First-principles data

Within r2SCAN+rVV10, the band of the Si-O stretch of OH bonded to Si (mixed with the bend of OH bonded to Si; motion of the slab's own bonds; the lower in wavenumber of 2 such; 2 modes per cell) at the reacting site after the step O-Hf(C5H5)(OH)2* + H2O → O-Hf(OH)3* + CpH (earlier: HfCp(NMe2)3 binds at O-H and loses NMe2 as HNMe2, then H2O replaces the grafted group's NMe2 with OH, releasing HNMe2 (twice)) on α-cristobalite SiO2(101) surface with 4.9 single silanol groups per nm² (supercell cross-section 1.6 nm²) (remark: such values missed their lab check in r2SCAN+rVV10; the product may have lower forms) is found to have a harmonic wavenumber of the band's lowest mode of 904 cm-1 and a harmonic wavenumber of the band's highest mode of 912 cm-1.